HSE06 ΔSCF on r2SCAN geometries gives a Ga atom (with a share of the trapped electrons; neighbours O at 1.84, 1.88 and 1.88 Å; nearest metal In at 2.64 Å; 4.38 Å from the defect) at an O vacancy holding one H (charge -1; as H on metal; the missing O was bonded to 1 In, 1 Ga and 2 Zn; nearest metals Zn at 1.7 Å, Ga at 2.0 Å, Zn at 2.3 Å, In at 2.5 Å and Zn at 3.2 Å) in low-density amorphous InGaZnO4 (4.75 g/cm³) (remark: not checked against measurements; a learned potential made the glass; it may ionize in a larger cell; metals trap two of the electrons, and in HSE06 such forms are almost never as stable as charge +1; without the cell's charged background, about 0.2 eV higher per unit of positive charge) a Ga 2p core-level binding energy shift relative to the Ga average in the defect-free film of -1.12 eV.